DFT results

I2 K1 [R-3m] by MACE-MPA-0+D3(BJ) (machine-learned potential) → V/N 58.7 A^3/atom